DFT results

## a-InGaZnO4 at a low density of 5.24 g/cm³, O atom (bonded to 1 In, 1 Ga and 1 Zn; 2.90 Å from the defect) at an O vacancy holding one H (charge -1; as H on metal; the missing O was bonded to 2 In, 1 Ga and 1 Zn; nearest metals Zn at 1.8 Å, Ga at 1.9 Å, In at 2.0 Å, In at 2.6 Å and In at 3.8 Å)
LAK on r2SCAN geometries results
remark: such values missed their lab check; a learned potential made the glass; it may ionize in a larger cell; metals trap two of the electrons, and in HSE06 such forms are almost never as stable as charge +1
¹⁷O NMR quadrupolar coupling parameter C_Q: 5.01 MHz